Q: What does RPBE on rescaled r2SCAN geometries give for a P interstitial in WSi2 (tungsten disilicide) (space group I4/mmm, no. 139) (under 1 bar each of PH3 and H2, if no compound forms) (remark: not checked against measurements)?
A: The common logarithm of the equilibrium P-to-host atom ratio in solid solution at 100 °C is -84.8, the common logarithm of the equilibrium P-to-host atom ratio in solid solution at 400 °C is -46.6 and the common logarithm of the equilibrium P-to-host atom ratio in solid solution at 800 °C is -28.8.

Task: estimate the r2SCAN+rVV10 on rescaled r2SCAN geometries result for a P interstitial in intermetallic Mo3Al (space group Pm-3n, no. 223) (under 1 bar each of PH3 and H2, if no compound forms) (remark: not checked against measurements).
Answer: common logarithm of the equilibrium P-to-host atom ratio in solid solution at 100 °C -55.2, common logarithm of the equilibrium P-to-host atom ratio in solid solution at 400 °C -30.1 and common logarithm of the equilibrium P-to-host atom ratio in solid solution at 800 °C -18.4

Task: estimate the RPBE on rescaled r2SCAN geometries result for a P interstitial in Ta (tantalum) (space group Im-3m, no. 229) (under 1 bar each of PH3 and H2, if no compound forms) (remark: not checked against measurements).
Answer: common logarithm of the equilibrium P-to-host atom ratio in solid solution at 100 °C -4.5 and common logarithm of the equilibrium P-to-host atom ratio in solid solution at 400 °C -2.1

Q: What does RPBE on rescaled r2SCAN geometries give for a P interstitial in intermetallic OsAl (space group Pm-3m, no. 221) (under 1 bar of P2, if no compound forms) (remark: not checked against measurements)?
A: The common logarithm of the equilibrium P-to-host atom ratio in solid solution at 100 °C is -43.7, the common logarithm of the equilibrium P-to-host atom ratio in solid solution at 400 °C is -26.5 and the common logarithm of the equilibrium P-to-host atom ratio in solid solution at 800 °C is -18.4.

Task: estimate the RPBE on rescaled r2SCAN geometries result for the P–vacancy complex in Al (aluminum) (space group Fm-3m, no. 225) (vacancies in equilibrium, under 1 bar each of PH3 and H2, if no compound forms) (remark: not checked against measurements; beyond the dilute limit, so only a formal value).
Answer: common logarithm of the equilibrium P-to-host atom ratio in solid solution at 800 °C -0.5